Computed values

We ran r2SCAN meta-GGA on RbCrIO6 (C2) and found that its density of states effective mass for electrons is 26 mₑ, its Nc at 300 K is 3.3e+21 per cm³, its E(next same-spin CB) − E(lowest CB) is 1.02 eV, its hole eff. mass is 10 mₑ, its hole DOS mass mdh is 11 mₑ and its valence-band effective DOS at 300 K is 8.8e+20 per cm³.